Within r2SCAN+D4, Pt3Cu2B (space group Cmcm) is found to have an atomic volume of 12.5 Å^3/atom. Within DFT (r2SCAN), Y6N5F (space group C2/m) is found to have an atomic volume of 14.7 Å^3/atom. Within DFT (r2SCAN), FePt4Cd (space group P4/mmm) (remark: the magnetic order is undecided) is found to have a net spin moment of 0.68 μB/atom. Within a hydrogen-like model (on r2SCAN's band mass), the H_i defect in Be4Si3C5 (space group I-4m2) (remark: a hydrogen-like estimate) is found to have a donor ionization energy of 0.03 eV and a deepest defect transition level, from the nearer of the VBM and CBM of 0.03 eV. A dilute O solute in Ti4MoN4 (space group I4/m) was studied in DFT (r2SCAN), where its enthalpy of solution of O substituting for N equals -4.28 eV, its enthalpy of solution of O substituting for N at the solubility limit equals 0.36 eV and its relaxation volume of O on the N site equals 0.7 Å3. Within DFT (r2SCAN), BaW4N6 (space group Pmm2) is found to have an atomic volume of 12.6 Å^3/atom. Within DFT (r2SCAN), Sc3AlO6 (space group Ia-3) is found to have a theoretical density of 3.87 g cm⁻³, a formation energy ΔE_cp relative to the most competing phases of 62 meV atom⁻¹ and a cohesive energy of the solid of 6.93 eV per atom. The Cu_i defect in beta-Ca2SiO4 was studied in r2SCAN, against HSE06's band edges, where its donor ionization energy equals 1.44 eV, its defect acceptor level above the valence band edge equals 5.20 eV and its deepest defect transition level, from the nearer of the VBM and CBM equals 1.95 eV. BiBO3 (space group R-3c) was studied in DD-r2SCANH with spin-orbit coupling, where its DD-r2SCANH minimum direct gap minus fundamental gap equals 0.00 eV. Mg6Pd5HfBr36 (space group C2) was studied in DFT (r2SCAN), where its net spin moment equals 0.00 μB/atom. MgTe2 (space group Pnnm) was studied in r2SCAN+rVV10, where its net spin moment equals 0.00 μB/atom. CaSnAs2 (space group I-42d) was studied in HSE06+D3, where its atomic volume equals 27.2 Å^3/atom.